First-principles data

formula & space group & case & method & remark & result \\
\hline
SnSb2P2I2 & R3m, rhombohedral & - & LDA & - & density of states within about 0.2 eV of the Fermi level 0.539 states/eV per atom \\
Sn2SiC & Cm, monoclinic & using the Ge2SiC cell parameters & LDA & doubtful & density of states within about 0.2 eV of the Fermi level 0.293 states/eV per atom \\
Pt4Si3Ge & Pm & -3% biaxial strain in the (001) plane & PBE & - & density of states within about 0.2 eV of the Fermi level 0.255 states/eV per atom; energy relative to the unstrained cell 22.93 meV/atom; mean in-plane stress, positive in tension -7.882 GPa \\
alpha-Sn & Fd-3m & - & PBEsol & - & density of states within about 0.2 eV of the Fermi level 0.067 states/eV per atom \\
Nb3Ta3PtAl & R3, rhombohedral & +2.25% (0001) biaxial strain, out-of-plane dimension fixed & PBEsol & - & density of states within about 0.2 eV of the Fermi level 1.346 states/eV per atom; energy relative to the unstrained cell 22.49 meV/atom; mean in-plane stress, positive in tension 9.360 GPa \\
hexagonal close-packed Tl & - & - & WC & - & density of states within about 0.2 eV of the Fermi level 0.442 states/eV per atom \\
Ni2InSb & Immm, orthorhombic & at 6 gigapascals & RPBE & - & density of states within about 0.2 eV of the Fermi level 0.526 states/eV per atom; mean Fermi velocity 4.570 10⁵ m/s \\
Ni2Ge3 & P-3m1, trigonal & - & r2SCAN & doubtful: it relaxed to a cell whose proportions differ from the given one's by over 8% & density of states within about 0.2 eV of the Fermi level 0.495 states/eV per atom \\
RbGaCuP2 & P-4m2, tetragonal & - & LDA & doubtful & density of states within about 0.2 eV of the Fermi level 0.216 states/eV per atom \\
MnCoPt3Fe3 & P-4m2 & - & PBE & - & density of states within about 0.2 eV of the Fermi level 0.701 states/eV per atom; spin polarisation near the Fermi level -33.65 %; largest spin moment on one atom 3.530 μB \\
W4Re & R-3m & - & SCAN & - & density of states within about 0.2 eV of the Fermi level 0.582 states/eV per atom \\
Ni3Cu & Pmmm, orthorhombic & - & PBE & - & density of states within about 0.2 eV of the Fermi level 1.440 states/eV per atom; mean Fermi velocity 1.959 10⁵ m/s; spin polarisation near the Fermi level -74.25 %; largest spin moment on one atom 0.628 μB \\
Si4CSn3 & Pm, monoclinic & under uniaxial strain of +2.4% in the [100] direction & TPSS & - & density of states within about 0.2 eV of the Fermi level 0.226 states/eV per atom \\
Sn3Ge6Si & R3m, rhombohedral & +1% biaxial strain parallel to (0001) & TPSS & - & density of states within about 0.2 eV of the Fermi level 0.043 states/eV per atom \\
D022-TiGa3 & - & using the TiAl3 cell parameters & PBEsol & - & density of states within about 0.2 eV of the Fermi level 0.405 states/eV per atom; mean Fermi velocity 4.999 10⁵ m/s; Drude plasma energy (mean over directions) 4.474 eV; Drude plasma energy (in the basal plane) 4.581 eV; Drude plasma energy (along c) 4.250 eV; resistivity times mean free path, ρλ (mean over directions) 14.20 10⁻¹⁶ Ω m² \\
MgCd2SnO4 & P3m1 & on the lattice of MgCd2ZnO4 & LDA & - & density of states within about 0.2 eV of the Fermi level 0.106 states/eV per atom \\
PtGe2 & Pnnm & - & r2SCAN & - & density of states within about 0.2 eV of the Fermi level 0.352 states/eV per atom \\
Pt3ISn2N & R3m, rhombohedral & - & PBEsol & doubtful & density of states within about 0.2 eV of the Fermi level 0.241 states/eV per atom \\
SrCaRu2O6 & I-42m, tetragonal & +3% biaxial strain parallel to (001) & PBEsol & - & density of states within about 0.2 eV of the Fermi level 0.751 states/eV per atom; largest spin moment on one atom 0.001 μB; energy relative to the unstrained cell 4.383 meV/atom; mean in-plane stress, positive in tension 3.109 GPa; spin polarisation near the Fermi level -9.78 % \\
HfMo2N3 & P-3m1, trigonal & - & LDA & - & density of states within about 0.2 eV of the Fermi level 0.503 states/eV per atom \\
MnP-type NiSi & Pnma & -1.2% biaxial strain in the (001) plane & rSCAN & - & density of states within about 0.2 eV of the Fermi level 0.262 states/eV per atom \\
Y2Cr2O3S3 & P-4m2 & - & PBE & - & density of states within about 0.2 eV of the Fermi level 0.351 states/eV per atom; spin polarisation near the Fermi level 93.56 %; largest spin moment on one atom 2.159 μB \\
ThCr2Si2-type Ni2KSe2 & I4/mmm, tetragonal & - & LAK & - & density of states within about 0.2 eV of the Fermi level 1.170 states/eV per atom \\
HfH2 & I4/mmm, tetragonal & using the TiH2 cell parameters & PBEsol & - & density of states within about 0.2 eV of the Fermi level 0.199 states/eV per atom \\